Formula; Case; Method; Remark; C 1s core-level binding energy relative to EF (calibrated against one experimental peak) [eV]
bare Cu(111); "C atom (bonded to H, C and N; 4.3 Å above the adsorbate-free surface's top heavy atom) of intact adsorbed imidazole, coverage 1.14 per nm²"; RPBE ΔSCF on r2SCAN+rVV10 geometries; "its lab check passed, but had no case like this; the hole is probably overscreened in this small cell; a charge-transfer final state, so the main line may lie higher"; 286.19